With PBEsol, we obtain for the (100) surface of theta-Al2O3 (C2/m) a γ_surf of 0.8 J m⁻². In experiments on Al2O3 (phase not stated), the mean surface energy is 0.905 J/m² (face). With r²SCAN, we obtain for lanthanum yttrium sulfide(001) (#11) a γ_surf of 0.7 J m⁻². With r²SCAN, we obtain for Co6Zn2CN(201) (#123) a γ_surf of 2.0 J m⁻². With r²SCAN, we obtain for the (101) surface of Li2SnTeO6 (Pnn2) (remark: may be polar) a γ_surf of 1.1 J m⁻². With r²SCAN, we obtain for Zr2WSi2(221) (#127) a γ_surf of 2.3 J m⁻². Calculations on Mg7SiN6(103) (#72) with r²SCAN yield a γ_surf of 1.6 J m⁻². With r²SCAN, we obtain for Gd6FeSb2(0001) (#189) a γ_surf of 1.1 J m⁻². With r²SCAN, we obtain for UMoC2(012) (#62) a γ_surf of 2.5 J m⁻². Calculations on La4Bi2S9(001) (#62) with r2SCAN+rVV10 yield a γ_surf of 0.8 J m⁻². With PBEsol, we obtain for the (001) surface of Ta5Au (Cmmm) a γ_surf of 2.5 J m⁻². With r2SCAN+rVV10, we obtain for Sr3MoO6(01-12) (#148) a γ_surf of 0.9 J m⁻². Calculations on TbAl2Si2(10-13) (#164) with r²SCAN yield a γ_surf of 0.9 J m⁻². Calculations on Ca3Bi2O7(001) (#36) with r2SCAN+rVV10 yield a γ_surf of 0.8 J m⁻². Calculations on the (131) surface of Hf3GeN (Cmcm) with r²SCAN yield a γ_surf of 2.0 J m⁻². With r²SCAN, we obtain for TiGeSb(001) (#129) a γ_surf of 0.9 J m⁻². Calculations on Ag8In3(001) (#11) with r²SCAN yield a γ_surf of 0.8 J m⁻². Calculations on the (10-10) surface of TlLa12Ag3Ge4S28 (P3) with r²SCAN yield a γ_surf of 0.6 J m⁻². Calculations on LiMgAg3(102) (#123) with r²SCAN yield a γ_surf of 0.9 J m⁻². With r²SCAN, we obtain for Cu6InO8(331) (#225) a γ_surf of 1.0 J m⁻². Calculations on Ge3Te4(01-18) (#166) with r²SCAN yield a γ_surf of 0.2 J m⁻². With PBEsol, we obtain for MgAl2GeN4(110) (#121) a γ_surf of 2.1 J m⁻². Calculations on AgCu2PTe4(001) (#121) with r2SCAN+rVV10 yield a γ_surf of 0.5 J m⁻². Calculations on Ta2GeC(20-21) (#194) with r²SCAN yield a γ_surf of 2.1 J m⁻². Calculations on tricopper arsenide(210) (#221) with r²SCAN yield a γ_surf of 0.8 J m⁻².